Computed values

PuPt2Si2 (P4/nmm), +1.5% biaxial strain in the (001) plane, other dimensions held by r2SCAN (remark: not the ground state) -> density of states within about 0.2 eV of the Fermi energy 0.672 states/eV per atom, spin polarization around the Fermi energy 37.49 %, max. atomic spin moment ms 5.002 μB, E_strain 7.615 meV atom⁻¹, ⟨σ∥⟩ (tension positive) 4.533 GPa
CdFe2O4 (Imma) by HSE03 -> volume per atom 11.7 Å^3/atom
intermetallic Ag7Ni2 (Fmmm, orthorhombic) by PET-OMat-S (machine-learned potential) -> Hill shear modulus 29.51 GPa, E_Hill 80.67 GPa, E − E(I4/mmm) 13.94 meV atom⁻¹, νH 0.367, polycrystalline longitudinal sound velocity 3.755 km s⁻¹, transverse elastic wave velocity in the polycrystal 1.722 km s⁻¹
lanthanum nickel aluminum silicide (La2Ni4AlSi3) (P-4m2, tetragonal) by PBEsol -> formation enthalpy -0.78 eV per atom
zirconium nickel germanide (Zr4NiGe) (P4/mcc, tetragonal), external pressure of 6 GPa by PBEsol+DMFT -> largest paramagnetic-state d-shell local moment at long times 0.028 μB, largest instantaneous d-electron local moment 1.047 μB, quasiparticle mass enhancement factor m*/mb 1.018
silver chloride (R3m, rhombohedral) by r2SCAN -> electron effective mass m* 0.32 mₑ [lab value: AgCl (Fm-3m): electron mass 0.43 m_e]
Ca2CdPBi (Cmc21, orthorhombic) by SCAN+rVV10 (remark: doubtful: it includes the strain energy of another functional's geometry) -> formation enthalpy -0.90 eV per atom
Ta4W5 (I4/mmm) by optPBE-vdW -> theoretical band-gap energy 0.00 eV